Computed values

According to ωB97M-V//r2SCAN+rVV10, the reaction acetone → C3H5O* + H* (as an enolate) on a-HfO$_2$ with an OH site density of 6.7 sites/nm² (1.19 nm² cell) (remark: not checked against measurements; one patch of a glass that a learned potential made) has an E(adsorbed products) − E(separated reactants), with the surface annealed of -0.58 eV.
According to transition-state theory on optB88-vdW//r2SCAN+rVV10, the reaction [C4H9S]* + Ru(EtCp)2 → EtCp* + [C4H9S]Ru(EtCp) (Ru(EtCp)2 = bis(ethylcyclopentadienyl)ruthenium) at a full inhibitor layer of butanethiol (bound by BuSH → C4H9S* + ½ H2; 5.9 per nm²) on clean Cu(100) surface (1.01 nm² cell, gas at 10 Pa) (remark: not checked against measurements; a surface atom is drawn up, over an unknown barrier; an inhibitor lifts off the surface, over an unknown barrier; crowded by its periodic images; from a constrained structure, not a true saddle; the final products' energy is unknown; with estimated vibrations) has a log10(r$_{net}$ / s⁻¹) per site at 150 °C, competing reactions neglected of -42.6, a log10(r$_{net}$ / s⁻¹) per site at 250 °C, competing reactions neglected of -34.6 and a log10(r$_{net}$ / s⁻¹) per site at 350 °C, competing reactions neglected of -29.1.